Calculated properties

We ran DFT-HSE06 on OsB4 (I41/acd) and found that its formation enthalpy is -0.10 eV/atom.

When AlRb₅O₄ (No. 62) is calculated with DFT-r2SCAN, the formation enthalpy is -1.79 eV/atom.

When YBiTeO6 (P212121) is calculated with DFT-r2SCAN, the formation enthalpy is -2.03 eV/atom.

When V₂N (No. 136) is calculated with DFT-r2SCAN, the formation enthalpy is -1.00 eV/atom. As measured, V2N (P-31m) has a formation enthalpy of -264.5 kJ/mol, or -0.9138 eV/atom (298 K).

When CaSrB₁₂O₈N₈ (No. 5) is calculated with DFT-HSE06, the formation enthalpy is -2.00 eV/atom.

We ran DFT-r2SCAN on YTaRu4Sn2 (R-3m) and found that its formation enthalpy is -0.47 eV/atom.

When Sc₂PbO₂ (No. 139) is calculated with DFT-r2SCAN, the formation enthalpy is -2.68 eV/atom.

We ran DFT-HSE06 on ZnK₂GeS₄ (No. 15) and found that its formation enthalpy is -1.00 eV/atom.